Calculated properties

| compound | space group | method | lowest optical phonon at the zone centre (negative if imaginary) [cm⁻¹] |
|---|---|---|---|
| AsN2SZr4 | P-6m2, no. 187 | PBEsol | 107.4 |
| Au2Ge2Sr | P4/nmm, no. 129 | PET-OMat-S (machine-learned potential) | 22.21 |
| PtSi2V2 | P4/mbm, no. 127 | PBEsol | 87.21 |
| Ga2YZn2 | P4/nmm, no. 129 | SevenNet-0 (machine-learned potential) | 36.21 |
| GaInSe3 | C2/m, no. 12 | PET-OMat-S+D3(BJ) (machine-learned potential) | 34.79 |
| CNTa4 | C2/m, no. 12 | MACE-MPA-0 (machine-learned potential) | 96.22 |
| Hf2WTiO8 | Immm | PBEsol | -36.47 |
| BaCuBiSe3 | P21/m | MACE-MPA-0+D3(BJ) (machine-learned potential) | 33.71 |